DFT results

Crystal	Symmetry	System	Theory	Remark	Result
SnSiO₄	Pc	-2% biaxial strain in the (001) plane	MACE-MPA-0 (machine-learned potential)	-	E_strain 3.102 meV/atom; mean in-plane normal stress in the tension-positive convention -1.488 GPa
TiSiO4	F-43m	+0.75% biaxial strain in the (001) plane	LAK	-	E_strain 0.554 meV/atom; mean in-plane normal stress in the tension-positive convention 0.690 GPa
In₄AlP₅	R3m	-3% biaxial strain in the (0001) plane	LDA	-	E_strain 21.55 meV/atom; mean in-plane normal stress in the tension-positive convention -4.990 GPa
Hg₃SeTe₂	P3m1	-3.6% uniaxial strain along [0001], other dimensions held	optB88-vdW	-	E_strain 8.846 meV/atom; axial stress under uniaxial loading (tensile positive) -2.277 GPa
copper(I) sulfide	Pn3̄m	+1.5% biaxial strain in the (001) plane	PBEsol	-	E_strain 0.228 meV/atom; mean in-plane normal stress in the tension-positive convention 0.135 GPa
MgNiFe4O8	R3m	-2.4% biaxial strain in the (0001) plane	MACE-MPA-0 (machine-learned potential)	not the ground state	E_strain 12.20 meV/atom; mean in-plane normal stress in the tension-positive convention -7.228 GPa
mercury telluride	F4̄3m	+0.8% uniaxial strain along [110]	PBE	-	E_strain 0.240 meV/atom; axial stress under uniaxial loading (tensile positive) 0.276 GPa
SiO2	I-4	-0.75% biaxial strain in the (110) plane	non-SCC DFTB (tight binding)	doubtful	E_strain 0.347 meV/atom; mean in-plane normal stress in the tension-positive convention -0.493 GPa
niobium dioxide	I4₁/a	-0.8% uniaxial strain along [001]	PBEsol	-	E_strain 0.698 meV/atom; axial stress under uniaxial loading (tensile positive) -2.300 GPa
ScAlO3	C2/m	-0.8% biaxial strain in the (001) plane	PBE	-	E_strain 1.524 meV/atom; mean in-plane normal stress in the tension-positive convention -2.694 GPa
BaAlSiH	P3m1	-2.4% biaxial strain in the (0001) plane	PBEsol	-	E_strain 11.34 meV/atom; mean in-plane normal stress in the tension-positive convention -3.854 GPa
Al3FeCo2Ni2	I4mm	-0.8% uniaxial strain along [100]	MACE-MPA-0 (machine-learned potential)	-	E_strain 0.470 meV/atom; axial stress under uniaxial loading (tensile positive) -1.567 GPa
CsAgF3 perovskite	I4/mcm	+4.5% biaxial strain in the (001) plane	MACE-MPA-0 (machine-learned potential)	-	E_strain 5.337 meV/atom; mean in-plane normal stress in the tension-positive convention 0.873 GPa
sodium peroxide	P6̄2m	-0.8% biaxial strain in the (11-20) plane	MACE-MPA-0 (machine-learned potential)	-	E_strain 0.574 meV/atom; mean in-plane normal stress in the tension-positive convention -0.877 GPa
WMoSe₂Te₂	P6̄m2	+1.5% uniaxial strain along [1-100]	rVV10	-	E_strain 2.153 meV/atom; axial stress under uniaxial loading (tensile positive) 1.905 GPa
Fe₇Co	C2/m	+3% uniaxial strain along [001], other dimensions held	EAM (force field)	-	E_strain 9.795 meV/atom; axial stress under uniaxial loading (tensile positive) 8.487 GPa
In₂TeSe	-	two-dimensional (2D) nanosheet, -1% uniaxial strain in its plane, at right angles to a shortest lattice vector	PBEsol	-	E_strain 0.530 meV/atom; in-plane uniaxial stress (+ tensile, − compressive) -0.460 N/m
GaAl₂As₃	Imm2	+1% biaxial strain in the (001) plane	GFN1-xTB (tight binding)	-	E_strain 1.086 meV/atom; mean in-plane normal stress in the tension-positive convention 0.773 GPa
HgCdSeTe	Pmm2	-1.5% biaxial strain in the (010) plane	PBEsol+D3(BJ)	-	E_strain 2.816 meV/atom; mean in-plane normal stress in the tension-positive convention -0.993 GPa
CoAg₃	P6̄m2	+2% biaxial strain in the (0001) plane, other dimensions held	MACE-MPA-0 (machine-learned potential)	-	E_strain 9.427 meV/atom; mean in-plane normal stress in the tension-positive convention 4.299 GPa
CuBiSeCl2	Cmcm	+0.8% biaxial strain in the (001) plane	rev-vdW-DF2	-	E_strain 0.150 meV/atom
CsKO	F-43m	-0.8% biaxial strain in the (111) plane	PBE+D3(BJ)	-	E_strain -0.187 meV/atom; mean in-plane normal stress in the tension-positive convention 0.078 GPa
Ca₂LaCP	P4mm	-0.75% biaxial strain in the (001) plane	PET-OMAD-S (machine-learned potential)	-	E_strain 0.602 meV/atom; mean in-plane normal stress in the tension-positive convention -0.490 GPa
Mo₂Ag₂Cu	I4mm	+6.75% shear strain between [100] and [001]	EAM (force field)	-	E_strain 14.15 meV/atom; shearing stress (τ) 4.048 GPa
HZO	P2₁/m	+4.5% shear strain between [100] and [010]	SevenNet-l3i5 (machine-learned potential)	-	E_strain 3.532 meV/atom; shearing stress (τ) 2.124 GPa
copper tungstate	P1̄	+1% uniaxial strain along [010], other dimensions held	MACE-MPA-0 (machine-learned potential)	-	E_strain 0.809 meV/atom; axial stress under uniaxial loading (tensile positive) 2.170 GPa
BaSrHf₂O₆	P4/mmm	-2% uniaxial strain along [010]	SevenNet-0 (machine-learned potential)	-	E_strain 4.339 meV/atom; axial stress under uniaxial loading (tensile positive) -4.777 GPa
YSc3InN5	R3m	+2.4% biaxial strain in the (0001) plane	SevenNet-0 (machine-learned potential)	-	E_strain 15.21 meV/atom; mean in-plane normal stress in the tension-positive convention 7.994 GPa
Pb₄SSeTe₂	C2/m	-0.75% uniaxial strain along [100]	PET-OMat-S (machine-learned potential)	-	E_strain 0.236 meV/atom; axial stress under uniaxial loading (tensile positive) -0.295 GPa
In4SiGe3O14	R-3m	-3% uniaxial strain along [1-100], other dimensions held	PET-OMat-S (machine-learned potential)	-	E_strain 9.793 meV/atom; axial stress under uniaxial loading (tensile positive) -10.13 GPa
TmZrSb	I4/mmm	+2.4% uniaxial strain along [110]	PET-OMat-S (machine-learned potential)	-	E_strain 5.024 meV/atom; axial stress under uniaxial loading (tensile positive) 2.642 GPa
Cd₂TeSe	P4̄m2	-4.5% biaxial strain in the (001) plane	PBE	-	E_strain 18.79 meV/atom; mean in-plane normal stress in the tension-positive convention -2.073 GPa